Computed values

Formula, Symmetry, Functional, Largest principal value of the long-wavelength refractive index n∞, E0 (Wemple-DiDomenico model) [eV]
Be₄CuN₃, "R-3m, #166", "r2SCAN+rVV10 with the gap of HSE06, with independent particles", 2.56, 4.5